First-principles data

With DFT-r2SCAN, we obtain for NaNdS2 (R-3m, no. 166) a lattice thermal conductivity in its best direction at 300 K by the Boltzmann equation in r2SCAN of 4.15 W/(m K), a free path beyond which half of the heat is carried at 300 K by the Boltzmann equation in r2SCAN of 19.3 nm, a mean lattice thermal conductivity with one isotope of each element at 300 K by the Boltzmann equation in r2SCAN of 3.41 W/(m K) and a share of the heat-carrying phonons' scattering that is by four-phonon collisions at 300 K by the Boltzmann equation in r2SCAN of 11 %. With DFT-r2SCAN, we obtain for Cu2ZnSiSe4 (Pmn21) a lattice thermal conductivity in its best direction at 300 K by the Boltzmann equation in r2SCAN of 5.43 W/(m K), a free path beyond which half of the heat is carried at 300 K by the Boltzmann equation in r2SCAN of 167.5 nm, a mean lattice thermal conductivity with one isotope of each element at 300 K by the Boltzmann equation in r2SCAN of 4.95 W/(m K) and a share of the heat-carrying phonons' scattering that is by four-phonon collisions at 300 K by the Boltzmann equation in r2SCAN of 12 %. Calculations on AlRhO3 (R3m, no. 160) (temperature: 300, grain: 20) with DFT-r2SCAN yield a lattice thermal conductivity in its best direction at 300 K by the Boltzmann equation in r2SCAN of 111.84 W/(m K), a lattice thermal conductivity in its worst direction at 300 K by the Boltzmann equation in r2SCAN of 47.50 W/(m K), a ratio of the best direction's lattice thermal conductivity to the worst's at 300 K by the Boltzmann equation in r2SCAN of 2.35, a mean lattice thermal conductivity with one isotope of each element at 300 K by the Boltzmann equation in r2SCAN of 90.51 W/(m K), a mean width of the phonons, as a share of their frequency, at 300 K by the Boltzmann equation in r2SCAN of 0.4 % and a share of the lattice thermal conductivity that is tunnelling between modes at 300 K by the Boltzmann equation in r2SCAN of 0.0 %. Calculations on BeH2 (I-42d, no. 122) (temperature: 300) with DFT-r2SCAN yield a lattice thermal conductivity in its best direction at 300 K by the Boltzmann equation in r2SCAN of 23.41 W/(m K), a mean lattice thermal conductivity with one isotope of each element at 300 K by the Boltzmann equation in r2SCAN of 22.52 W/(m K), a share of the heat-carrying phonons' scattering that is by four-phonon collisions at 300 K by the Boltzmann equation in r2SCAN of 29 %, a free path beyond which half of the heat is carried at 300 K by the Boltzmann equation in r2SCAN of 18.5 nm, a lattice thermal conductivity along a at 300 K by the Boltzmann equation in r2SCAN of 23.41 W/(m K) and a lattice thermal conductivity along b at 300 K by the Boltzmann equation in r2SCAN of 23.41 W/(m K). Calculations on ZnRh2O4 spinel (temperature: 300) with DFT-r2SCAN yield a lattice thermal conductivity in its best direction at 300 K by the Boltzmann equation in r2SCAN of 52.31 W/(m K), a mean lattice thermal conductivity with one isotope of each element at 300 K by the Boltzmann equation in r2SCAN of 54.62 W/(m K), a share of the heat-carrying phonons' scattering that is by four-phonon collisions at 300 K by the Boltzmann equation in r2SCAN of 6 % and a free path beyond which half of the heat is carried at 300 K by the Boltzmann equation in r2SCAN of 183.6 nm. With DFT-r2SCAN, we obtain for SrMgGe2O6 (C2/c) (temperature: 300) a lattice thermal conductivity in its best direction at 300 K by the Boltzmann equation in r2SCAN of 5.78 W/(m K), a lattice thermal conductivity in r2SCAN at 300 K in the worst direction of 4.43 W/(m K), a ratio of the lattice thermal conductivity in r2SCAN at 300 K in the best direction to that in the worst of 1.3, a mean lattice thermal conductivity with one isotope of each element at 300 K by the Boltzmann equation in r2SCAN of 5.20 W/(m K), a mean width of the phonons, as a share of their frequency, in r2SCAN at 300 K of 1.7 % and a share of the lattice thermal conductivity that is tunnelling between modes at 300 K by the Boltzmann equation in r2SCAN of 8 %. With DFT-r2SCAN, we obtain for alpha-P3N5 (C2/c, no. 15) a lattice thermal conductivity in its best direction at 300 K by the Boltzmann equation in r2SCAN of 12.53 W/(m K), a free path beyond which half of the heat is carried at 300 K by the Boltzmann equation in r2SCAN of 8.6 nm, a mean lattice thermal conductivity with one isotope of each element at 300 K by the Boltzmann equation in r2SCAN of 8.93 W/(m K) and a share of the heat-carrying phonons' scattering that is by four-phonon collisions at 300 K by the Boltzmann equation in r2SCAN of 25 %. With DFT-r2SCAN, we obtain for FrB3O5 (P2_12_12_1, no. 19) (temperature: 300) a lattice thermal conductivity in its best direction at 300 K by the Boltzmann equation in r2SCAN of 1.77 W/(m K), a mean lattice thermal conductivity with one isotope of each element at 300 K by the Boltzmann equation in r2SCAN of 1.26 W/(m K), a share of the heat-carrying phonons' scattering that is by four-phonon collisions at 300 K by the Boltzmann equation in r2SCAN of 18 % and a free path beyond which half of the heat is carried at 300 K by the Boltzmann equation in r2SCAN of 2.4 nm. Calculations on SrBeF4 (Pna2_1, no. 33) (temperature: 300) with DFT-r2SCAN yield a lattice thermal conductivity in its best direction at 300 K by the Boltzmann equation in r2SCAN of 1.21 W/(m K), a mean lattice thermal conductivity with one isotope of each element at 300 K by the Boltzmann equation in r2SCAN of 1.14 W/(m K), a share of the heat-carrying phonons' scattering that is by four-phonon collisions at 300 K by the Boltzmann equation in r2SCAN of 15 % and a free path beyond which half of the heat is carried at 300 K by the Boltzmann equation in r2SCAN of 5.2 nm. Calculations on Dy4Ge3S12 (R3c, no. 161) (temperature: 300) with DFT-r2SCAN yield a lattice thermal conductivity in its best direction at 300 K by the Boltzmann equation in r2SCAN of 0.76 W/(m K), a mean lattice thermal conductivity with one isotope of each element at 300 K by the Boltzmann equation in r2SCAN of 0.53 W/(m K), a share of the heat-carrying phonons' scattering that is by four-phonon collisions at 300 K by the Boltzmann equation in r2SCAN of 21 % and a free path beyond which half of the heat is carried at 300 K by the Boltzmann equation in r2SCAN of 3.5 nm. With DFT-r2SCAN, we obtain for Be2PtSe3 (P-4m2) (temperature: 300) a lattice thermal conductivity in its best direction at 300 K by the Boltzmann equation in r2SCAN of 39.09 W/(m K), a lattice thermal conductivity in r2SCAN at 300 K in the worst direction of 9.75 W/(m K), a ratio of the lattice thermal conductivity in r2SCAN at 300 K in the best direction to that in the worst of 4.0, a mean lattice thermal conductivity with one isotope of each element at 300 K by the Boltzmann equation in r2SCAN of 35.18 W/(m K), a mean width of the phonons, as a share of their frequency, in r2SCAN at 300 K of 0.3 % and a share of the lattice thermal conductivity that is tunnelling between modes at 300 K by the Boltzmann equation in r2SCAN of 0.0 %. With DFT-r2SCAN, we obtain for CaTh2N2Se2 (R-3m, no. 166) (temperature: 300) a lattice thermal conductivity in its best direction at 300 K by the Boltzmann equation in r2SCAN of 12.33 W/(m K), a mean lattice thermal conductivity with one isotope of each element at 300 K by the Boltzmann equation in r2SCAN of 10.64 W/(m K), a share of the heat-carrying phonons' scattering that is by four-phonon collisions at 300 K by the Boltzmann equation in r2SCAN of 6 % and a free path beyond which half of the heat is carried at 300 K by the Boltzmann equation in r2SCAN of 41.0 nm. Calculations on WFeSi (F-43m) (temperature: 300) with DFT-r2SCAN yield a lattice thermal conductivity in its best direction at 300 K by the Boltzmann equation in r2SCAN of 37.72 W/(m K), a lattice thermal conductivity in its worst direction at 300 K by the Boltzmann equation in r2SCAN of 37.72 W/(m K), a ratio of the best direction's lattice thermal conductivity to the worst's at 300 K by the Boltzmann equation in r2SCAN of 1.00, a mean lattice thermal conductivity with one isotope of each element at 300 K by the Boltzmann equation in r2SCAN of 38.85 W/(m K), a mean width of the phonons, as a share of their frequency, at 300 K by the Boltzmann equation in r2SCAN of 0.3 % and a share of the lattice thermal conductivity that is tunnelling between modes at 300 K by the Boltzmann equation in r2SCAN of 0.0 %. With DFT-r2SCAN, we obtain for NaCdVO4 (Cmcm, no. 63) (temperature: 300) a lattice thermal conductivity in its best direction at 300 K by the Boltzmann equation in r2SCAN of 2.79 W/(m K), a mean lattice thermal conductivity with one isotope of each element at 300 K by the Boltzmann equation in r2SCAN of 2.41 W/(m K), a share of the heat-carrying phonons' scattering that is by four-phonon collisions at 300 K by the Boltzmann equation in r2SCAN of 22 %, a free path beyond which half of the heat is carried at 300 K by the Boltzmann equation in r2SCAN of 7.9 nm, a lattice thermal conductivity along a at 300 K by the Boltzmann equation in r2SCAN of 2.39 W/(m K) and a lattice thermal conductivity along b at 300 K by the Boltzmann equation in r2SCAN of 2.05 W/(m K). Calculations on HoThSbO2 (I4mm, no. 107) (temperature: 300) with DFT-r2SCAN yield a lattice thermal conductivity in its best direction at 300 K by the Boltzmann equation in r2SCAN of 7.48 W/(m K), a mean lattice thermal conductivity with one isotope of each element at 300 K by the Boltzmann equation in r2SCAN of 6.17 W/(m K), a share of the heat-carrying phonons' scattering that is by four-phonon collisions at 300 K by the Boltzmann equation in r2SCAN of 8 % and a free path beyond which half of the heat is carried at 300 K by the Boltzmann equation in r2SCAN of 19.6 nm. With DFT-r2SCAN, we obtain for CsScHf2O6 (Imm2) (temperature: 300) a lattice thermal conductivity in its best direction at 300 K by the Boltzmann equation in r2SCAN of 5.71 W/(m K), a mean lattice thermal conductivity with one isotope of each element at 300 K by the Boltzmann equation in r2SCAN of 3.93 W/(m K), a share of the heat-carrying phonons' scattering that is by four-phonon collisions at 300 K by the Boltzmann equation in r2SCAN of 9 % and a free path beyond which half of the heat is carried at 300 K by the Boltzmann equation in r2SCAN of 12.7 nm.